Simulation summary

## rhombohedral ScInGa<sub>2</sub>O<sub>6</sub> [R3]
SevenNet-0 (machine-learned potential) results
single-crystal elastic constant C44: 60.66 GPa

## orthorhombic GaAl<sub>5</sub>As<sub>6</sub> [Pmm2], C<sub>As</sub> (site 1 of 4), 1 in 12
LDA results
remark: doubtful: it includes the strain energy of another functional's geometry
ΔE<sub>sub</sub>: 2.25 eV

## orthorhombic Zn<sub>2</sub>CdS<sub>3</sub>(1 0 0) surface [Cmc2<sub>1</sub>], 11.9 Å film
PBE results
ionization potential (IP): 6.24 eV

## cubic ThB<sub>12</sub> (thorium dodecaboride) [Fm-3m]
PET-OMat-S (machine-learned potential) results
V/N: 8.4 Å³/atom

## rhombohedral Li<sub>3</sub>Ga<sub>2</sub>(0001) surface [R-3m], 18.4 Å film
PBEsol results
vacuum work function: 4.30 eV

## tetragonal HfZrO<sub>4</sub> (hafnium zirconate) [I4<sub>1</sub>/a], (1 1 0) face, 7.1 Å film
vdW-DF-C09 results
theoretical minimum direct energy gap: 3.554 eV

## trigonal HfZr<sub>2</sub>CN<sub>2</sub> [P-3m1]
PET-OMat-S (machine-learned potential) results
remark: without LO-TO splitting
top zone-centre optical mode: 589 1/cm

## cubic Hf<sub>6</sub>ZrTiN<sub>8</sub> [Fm-3m]
PET-OMat-S (machine-learned potential) results
aggregate shear-wave velocity V<sub>S</sub>: 3.391 km/s
elastic Debye temperature θ<sub>D</sub>: 498.0 K